DFT results

delta-Sb2Te, Se_Te center (6-fold site), substitution level 1/12 by rVV10 (remark: doubtful) => density of states within about 0.4 eV of the Fermi level 0.162 states/eV per atom
magnesium rhodium nickel nitride MgRh2NiN (space group P4/mmm, tetragonal), neutral Va_Ni center, supercell of 30 atoms by HSE06 => density of states within about 0.4 eV of the Fermi level 0.415 states/eV per atom
Nb2Sn2S7Se (space group P3m1, trigonal) by r2SCAN => density of states within about 0.4 eV of the Fermi level 0.326 states/eV per atom
Ru3CoNi2Al6 intermetallic (space group Amm2, orthorhombic), neutral Va_Ru center (next to 8 Al, 1 Ni and 5 Ru), supercell of 24 atoms by r2SCAN => density of states within about 0.4 eV of the Fermi level 0.331 states/eV per atom
Ta4AlC3 (space group P63/mmc), Ge substituting for C (site 1 of 2), 16.7% Ge by PBEsol+SOC => density of states within about 0.4 eV of the Fermi level 0.439 states/eV per atom
Mg3Ru intermetallic (space group I4/mmm, tetragonal), neutral Va_Ru center, supercell of 32 atoms by HSE06 => density of states within about 0.4 eV of the Fermi level 0.391 states/eV per atom
SrLa2Bi9 (space group P4/mmm), Ge substituting for Bi (site 2 of 4), 1 in 18 by AM05 => density of states within about 0.4 eV of the Fermi level 0.533 states/eV per atom
NbMo4Pt2Cu intermetallic (space group P-4m2, tetragonal), Mn_Cu center, substitution level 1/4 by r2SCAN => density of states within about 0.4 eV of the Fermi level 0.758 states/eV per atom, spin polarisation near the Fermi level -1.82 %, net spin moment of the cell 3.098 μB, largest spin moment on one atom 3.208 μB
ScHfRuCo intermetallic (space group F-43m, cubic), Ir_Co center, substitution level 1/8 by LDA (VWN) => density of states within about 0.4 eV of the Fermi level 0.493 states/eV per atom, largest spin moment on one atom 0.000 μB
lanthanum iridium cobalt silicide LaIrCoSi2 (space group I-4m2, tetragonal), Zn_Co center, substitution level 1/5 by LDA => density of states within about 0.4 eV of the Fermi level 0.615 states/eV per atom
Ca2Mg5Y (space group I4/mmm), neutral H interstitial, 32-atom cell by PBEsol => density of states within about 0.4 eV of the Fermi level 0.667 states/eV per atom
TaNbCo3Al3 intermetallic (space group P4mm, tetragonal), Ni_Co center (next to 4 Al, 4 Co and 4 Ta), substitution level 1/12 by HSE06 => density of states within about 0.4 eV of the Fermi level 0.390 states/eV per atom, spin polarisation near the Fermi level -1.68 %, net spin moment of the cell 18.36 μB, largest spin moment on one atom 2.147 μB
calcium niobium platinum germanide Ca2NbPt3Ge4 (space group C222, orthorhombic), In_Ge center (site 3 of 3), substitution level 1/12 by HSE06 => density of states within about 0.4 eV of the Fermi level 0.357 states/eV per atom
Zn3In2Ge3N8 (space group Cmm2, orthorhombic), neutral Va_In center (site 2 of 2), supercell of 32 atoms by PBEsol => density of states within about 0.4 eV of the Fermi level 0.250 states/eV per atom
ZrMnGa5 intermetallic (space group P4/mmm, tetragonal), neutral Va_Ga center (12-fold site), supercell of 28 atoms by HSE06 => density of states within about 0.4 eV of the Fermi level 0.326 states/eV per atom, spin polarisation near the Fermi level -7.65 %, net spin moment of the cell 11.49 μB, largest spin moment on one atom 3.449 μB
gold indium antimonide Au4InSb (space group P2/c, monoclinic), Cd_Au center (site 1 of 2), substitution level 1/16 by SCAN+rVV10 => density of states within about 0.4 eV of the Fermi level 0.339 states/eV per atom
Hf2TiSe3Te3 (space group P3m1) by r2SCAN+D3(BJ)-ATM (remark: doubtful) => density of states within about 0.4 eV of the Fermi level 0.241 states/eV per atom
NbSn5 (space group Pmma), Ti substituting for Nb, 1 in 4 by BLYP => density of states within about 0.4 eV of the Fermi level 0.492 states/eV per atom
tantalum molybdenum silicide TaMoSi (space group P-62m, hexagonal) by r2SCAN+rVV10 => density of states within about 0.4 eV of the Fermi level 0.353 states/eV per atom
Y2Pt4NiAl3 intermetallic (space group P-4m2, tetragonal), neutral Va_Pt center (site 3 of 3), supercell of 30 atoms by HSE06 => density of states within about 0.4 eV of the Fermi level 0.384 states/eV per atom
LaYAgAl intermetallic (space group F-43m, cubic) by revTPSS => density of states within about 0.4 eV of the Fermi level 0.914 states/eV per atom
Nb3V2CN4 (space group P3m1, trigonal), Bi_Nb center (site 1 of 3), substitution level 1/12 by PBEsol => density of states within about 0.4 eV of the Fermi level 0.388 states/eV per atom
YbHg intermetallic (space group Pm-3m, cubic), neutral Hg_i center, supercell of 32 atoms by r2SCAN+D4 (remark: doubtful: the average over energy may be far from the value at the Fermi level itself, and can even change the other way) => density of states within about 0.4 eV of the Fermi level 4.743 states/eV per atom
MnAuZn6 intermetallic (space group P4/mmm, tetragonal) by HISS => density of states within about 0.4 eV of the Fermi level 0.214 states/eV per atom, spin polarisation near the Fermi level -11.61 %, largest spin moment on one atom 4.326 μB
titanium vanadium silicide Ti3VSi8 (space group C2, monoclinic), Ga_Si center (site 5 of 6), substitution level 1/24 by BEEF-vdW => density of states within about 0.4 eV of the Fermi level 0.366 states/eV per atom
ZrAuZn4 intermetallic (space group P6/mmm, hexagonal), Nb_Zr center, substitution level 1/6 by BEEF-vdW => density of states within about 0.4 eV of the Fermi level 0.421 states/eV per atom
WZn6 intermetallic (space group Fm-3m, cubic), neutral Zn_W center, supercell of 28 atoms by HSE06 (remark: doubtful) => density of states within about 0.4 eV of the Fermi level 0.340 states/eV per atom
zirconium tin oxide Zr6Sn2O (space group P4/mnc, tetragonal), neutral Va_Sn center, supercell of 36 atoms by HSE12 => density of states within about 0.4 eV of the Fermi level 0.511 states/eV per atom
strontium yttrium selenide Sr4YSe5 (space group I4/m, tetragonal) by MS-PBEl => density of states within about 0.4 eV of the Fermi level 0.265 states/eV per atom
ZrSnS2Te2 (space group P3m1, trigonal), W_Sn center (next to 6 Te), substitution level 1/8 by r2SCAN => density of states within about 0.4 eV of the Fermi level 0.346 states/eV per atom
Zr4SiC2 (space group Cmcm, orthorhombic), Cl_C center, substitution level 1/8 by r2SCAN+SOC => density of states within about 0.4 eV of the Fermi level 0.422 states/eV per atom
MnFe3 intermetallic (space group P4/mmm, tetragonal), Cr_Mn center, with 25% chromium by v2-sregTM (remark: doubtful) => density of states within about 0.4 eV of the Fermi level 0.781 states/eV per atom, spin polarisation near the Fermi level 25.46 %, net spin moment of the cell 27.93 μB, largest spin moment on one atom 2.393 μB